Calculated properties

We ran harmonic transition-state theory on optB88-vdW//rev-vdW-DF2 on RuCl* + * → Ru* + Cl* on Ru(0001), with * a surface site (remark: the same calculation in rev-vdW-DF2 missed its lab check on barriers) and found that its log10 of the forward rate constant in s⁻¹ (200 °C) is 7.3, its log10 of the forward rate constant in s⁻¹ (300 °C) is 8.1, its log10 of the forward rate constant in s⁻¹ (400 °C) is 8.8 and its log10 of the backward rate constant in s⁻¹ (300 °C, per site at unit coverages) is 8.1.
We ran harmonic transition-state theory on RPBE//rev-vdW-DF2 on the reaction Mo(CH3C(CH2)(CH3)N)((CH3)3CN)(N(CH3)2)2* → Mo((CH3)3CN)(N(CH3)2)2* + CH3C(CH2)(CH3)N* on Mo(321) and found that its log10 of the forward rate constant in s⁻¹ (200 °C) is 4.4, its log10 of the forward rate constant in s⁻¹ (300 °C) is 5.9, its log10 of the forward rate constant in s⁻¹ (400 °C) is 6.9 and its log10 of the backward rate constant in s⁻¹ (300 °C, per site at unit coverages) is -10.9.